First-principles data

With r2SCAN, we obtain for Al5Rh3O12 (R3) a shear modulus μ of 129 GPa and an E-modulus of 330 GPa.